Rh (rhodium) [Fm-3m, #225], Nb_Rh at the (111) intrinsic stacking fault; DFT-r2SCAN (remark: this method missed its lab check); Δγ per 1% of sites (dilute random solution estimate) -17.5 mJ/m²
amorphous In-Ga-Zn oxide (In:Ga:Zn = 1:1:2), In atom (neighbours O at 2.02, 2.08, 2.11, 2.14 and 2.57 Å; nearest metal Zn at 3.06 Å; 5.0 Å from the defect) at an O vacancy (charge +1; the missing O was bonded to 2 In and 1 Ga; nearest metals In at 2.1 Å, Ga at 2.5 Å, In at 2.6 Å, Zn at 3.1 Å and In at 4.0 Å); LAK on r2SCAN geometries (remark: not checked against measurements; a learned potential made the glass; the isotropic part lacks core polarization; this form is never the stable one in HSE06); isotropic part of the ¹¹⁵In hyperfine tensor 41.9 MHz; A_min(¹¹⁵In) (hyperfine principal value of smallest magnitude) 40.8 MHz; ¹¹⁵In hyperfine interaction along the principal axis of second-strongest coupling 41.2 MHz; ¹¹⁵In hyperfine interaction along the principal axis of strongest coupling 43.7 MHz
amorphous InGaZnO4 of low density (4.75 g/cm³), O atom (bonded to 1 In, 1 Ga and 1 Zn; 2.74 Å from the defect) at interstitial H (charge +1; as a hydroxyl; nearest metals In at 2.5 Å, In at 2.6 Å, In at 2.7 Å, Zn at 2.9 Å and Ga at 3.2 Å); HSE06 on r2SCAN geometries (remark: such values missed their lab check; a learned potential made the glass); C_Q (e²qQ/h) of ¹⁷O 5.69 MHz
amorphous InGaZnO_x (In/Ga/Zn molar ratio 4/2/3), O atom (bonded to 1 In, 1 Ga and 2 Zn; 2.70 Å from the defect) at interstitial H (charge -1; as H on metal; nearest metals In at 1.8 Å, In at 2.1 Å, Zn at 2.5 Å, Ga at 2.5 Å and Zn at 3.2 Å); DFT-r2SCAN (remark: such values missed their lab check; a learned potential made the glass; usually not the lowest form at this charge); C_Q (e²qQ/h) of ¹⁷O -4.74 MHz; η (EFG) 0.51
bilayer of α-In2Se3-type Ga2Se3 (fourfold side down) on α-In2Se3-type Ga2Se3 (fourfold side up) with its upper layer shifted 1/6 of the cell's long diagonal from AcBbA AcCbA stacking, sites lettered from the bottom, anions in capitals, AcBbA BaAcB is at 1/3; r2SCAN+rVV10 (remark: not checked against measurements); energy relative to AcBbA BaAcB stacking 38.61 meV per unit cell; van der Waals gap (distance between facing atomic planes) 3.571 angstrom
the gas-phase reaction TiH(NMe2)3 → Ti(NMe2)2 + HNMe2; ωB97M(2)//PBE0-D3(BJ) (remark: not checked against measurements); ΔrH(298 K) 257.2 kJ mol⁻¹
amorphous In-Ga-Zn oxide (In:Ga:Zn = 5:1:6), Zn atom (bonded to 4 O; 3.49 Å from the defect) at interstitial H (charge +1; as a hydroxyl; nearest metals In at 2.6 Å, In at 2.6 Å, In at 2.7 Å, In at 2.8 Å and Zn at 3.5 Å); DFT-r2SCAN (remark: not checked against measurements; a learned potential made the glass; includes a lasting rearrangement of the glass; without the cell's charged background, about 0.2 eV higher per unit of positive charge; with the core hole its sign may differ); initial-state Zn 1s core-level binding energy shift relative to the Zn average in the defect-free film 0.22 eV; Zn 1s binding energy shift in the initial-state approximation, relative to the same atom without the defect 0.05 eV
Al(dmap)(CH3) adsorbed on Cu(111), dmap: 1-dimethylamino-2-propoxide; rev-vdW-DF2; q_Bader(ads) 0.49 e; ΔWF on adsorption, 0.9 nm² per adsorbate -1.72 eV; wavenumber of the stiffest harmonic adsorbate mode 3060 1/cm
yttrium-doped wurtzite Al0.67Sc0.33N (2.08% of cation sites), stress-free, single Al31Sc16YN48 special quasirandom structure, collective polarization reversal through the hexagonal-BN-like intermediate; DFT (LDA) (remark: the same calculation in r2SCAN+rVV10 missed its lab check; real films switch at far lower fields); E_c (intrinsic, max. path slope, forward) 8.3 MV/cm; E_c,int from the path's maximum slope, backward direction 8.7 MV/cm
α-cristobalite SiO2(101) with 4.9 single silanols per nm², O atom (in a molecule with no bond to the surface; bonded to C; accepting 2 H bonds from O) of intact adsorbed EtCOOH, coverage 0.61 per nm²; r2SCAN on r2SCAN+rVV10 geometries; atoms-in-molecules (AIM) charge on O in the ground state -1.24 e; QTAIM charge of O in the presence of the core hole, including the hole's charge -0.70 e; screening electrons gained by the adsorbate with the core hole (Bader count, which overstates charge transfer) 0.10
w-aluminum nitride, P at the N position, energetically preferred configuration in each charge state; DFT-HSE06 (remark: not checked against measurements); relaxation volume in charge state 0 15.2 Å³; biaxial strain coefficient of the formation energy, (001) plane, tensile strain positive, charge state q = 0 -296 meV/%; strain coefficient of the formation energy for uniaxial stress along [100], tension positive, charge state q = 0 -105 meV/%
subsurface interstitial O under the ferromagnetic Ni(111) surface, 2.1 O nm⁻², minimum-energy subsurface site no deeper than 2.15 Å; rev-vdW-DF2 (remark: this method missed its lab check on pure metals); O absorption energy relative to H2O(g) − H2(g) (negative if exothermic) 2.25 eV; E − E(O on surface) 2.35 eV
a-SiOₓ (x = 1.75, Si40O70 model), reaction Si-O + HF → Si-F + H-O of one molecule with one Si-O bond, single representative bond, d(Si–O) = 1.63 Å, ∠Si–O–Si = 147°, attacked Si bonded to 3 O + 1 Si, leaving O to 2 Si; r2SCAN on r2SCAN+rVV10 geometries (remark: the same calculation in r2SCAN+rVV10 missed its lab check on reaction energies; the glass is a bond-switching model; the attacked bond doesn't fully break); energy of the product minus that of the free molecule plus the empty glass 0.71 eV
BaRhIn2 [Cmcm, #63], crystal structure from r2SCAN, cell edges a, c, b in order of increasing length; HSE06 + Boltzmann transport with a constant relaxation time (remark: the same calculation in r2SCAN missed its lab check on Hall coefficients for a constant mean free path); ordinary low-field Hall coefficient R_H for B ∥ a at 295 K (negative for electrons) -1.56 ×10⁻¹⁰ m³/C; ordinary R_H (B ∥ b, B → 0, 295 K) 4.82 ×10⁻¹⁰ m³/C; normal Hall coefficient at 295 K in a weak magnetic field parallel to c (negative for n-type conduction) 2.26 ×10⁻¹⁰ m³/C; ordinary R_H at 295 K (low-field limit, directional average, negative if electron-like) 1.84 ×10⁻¹⁰ m³/C
bare Ru(0001) slab, reaction [I]* + HfCp(NMe2)3 → NMe2* + [I]Hf(C5H5)(NMe2)2 (HfCp(NMe2)3 = (cyclopentadienyl)tris(dimethylamido)hafnium) at a full inhibitor layer of iodoethane (bound by EtI → C2H4* + I* + ½ H2; 2.5 per nm²), surface cell area 1.57 nm², p = 10 Pa; transition-state theory on r2SCAN+rVV10 (remark: not checked against measurements; from a constrained structure, not a true saddle; with estimated vibrations); log₁₀ of the Arrhenius prefactor for the surface reaction starting from the adsorbed state, in s⁻¹, at 250 °C 8.4; log10 of the rate constant from the adsorbed state in s⁻¹ at 250 °C -13.4
gas-phase conversion of CrO2Cl2 to CrO2(HCOO)Cl via protonolysis by HCOOH with release of HCl; PW6B95-D3(BJ)//ωB97X-D3(BJ) (remark: the same calculation in ωB97M-V missed its lab check on transition metals' reaction enthalpies); reaction enthalpy ΔH_r (298 K) 39.7 kJ mol⁻¹